LaAu, slab model of the (110) surface, ca. 10 Å thick by PBEsol → density of electronic states g(E) within roughly 0.2 eV on either side of the Fermi level 0.915 states/eV per atom
Sr₂ZrTiO₆ (No. 87), (1 0 0) surface plane, 5.7 Å slab by PBE → E_vac − E_CBM 1.86 eV
Mg₂Sc (No. 194), (101̄0) surface plane, 5.5 Å slab by r2SCAN → average nearest-neighbor distance ⟨d_NN⟩ 3.114 Å, separation of the film's two opposite outermost atomic planes 3.562 Å, min. internuclear distance 3.062 Å
rocksalt BaS, (1 1 0) surface plane, 11.2 Å slab by PET-OMat-S (machine-learned potential) → surface formation energy 0.66 J/m^2
tetragonal perovskite KNbO₃, substitutional rubidium on the potassium site, substituted fraction x = 1/8 by r2SCAN → substitution energy E_sub 0.42 eV
Ge₄Si₃ (No. 160), neutral germanium vacancy (site 1 of 8), 42-atom supercell by PBEsol → calculated energy separation between the highest filled and lowest empty states 0.000 eV
W₃Mo (No. 65), neutral interstitial carbon, 36-atom supercell by PBE → largest displacement of a host atom 0.364 Å
Pb₂HfTiO₆ (No. 107), substitutional antimony on the lead site, substituted fraction x = 1/8 by HSE06 → calculated widest gap in the density of states around E_F 2.686 eV, calculated energy separation between the highest filled and lowest empty states 0.677 eV, net spin magnetisation per cell 1 μB, maximum local spin moment 0.597 μB